Computed values

| Crystal | System | Theory | Remark | Result |
|---|---|---|---|---|
| O-decorated asymmetric Σ75 (3 4̄ 0)/(2 1̄1 10) grain boundary (52.2°) in bcc Mo | putative ground state, 1.34 solutes/nm² | PBEsol + Landauer transport | the same calculation in r2SCAN missed its lab check on pure metals' clean boundaries | specific resistance added to the clean boundary's 0.050 fΩ m²; specific resistance 0.957 fΩ m²; mean electron reflection probability (incident from the (3 -4 0) grain) 54.1 %; mean electron reflection probability (incident from the (2 -11 10) grain) 53.4 %; Landauer conductance per area 0.5621 ×10¹⁵ S/m² |
| Ni substituting for Al at the Σ3 (112)[1-10] symmetric tilt grain boundary in CsCl-type RuAl | 4.59 solute atoms per nm² | LAK + Landauer transport | the same calculation in r2SCAN missed its lab check on pure metals' clean boundaries; a lower, rearranged form isn't counted; the solute changed the boundary's structure; may not be converged | specific resistance added to the clean boundary's 0.742 fΩ m²; specific resistance 1.44 fΩ m²; mean electron reflection probability 66.3 %; Landauer conductance per area 0.4605 ×10¹⁵ S/m² |
| Ni at the Σ5 (210)[001] symmetric tilt grain boundary of Cu (fcc) | sitting substitutionally on Cu positions, solute excess counted as 3.5 solute atoms per nm² | r²SCAN + Landauer transport | this method missed its lab check on pure metals' clean boundaries; the solute hardly binds there; the solute's site lies off the boundary plane | specific resistance added to the clean boundary's 0.050 fΩ m²; specific resistance 0.192 fΩ m²; mean electron reflection probability 18.2 %; Landauer conductance per area 0.9463 ×10¹⁵ S/m² |
| Cl at the Σ3(112)[11̄0] symmetric tilt GB in fcc Rh | sitting substitutionally on Rh positions, solute excess counted as 2.83 solute atoms per nm² | r²SCAN + Landauer transport | this method missed its lab check on pure metals' clean boundaries; may not be converged | specific resistance added to the clean boundary's 0.125 fΩ m²; specific resistance 0.493 fΩ m²; mean electron reflection probability 53.2 %; Landauer conductance per area 1.081 ×10¹⁵ S/m² |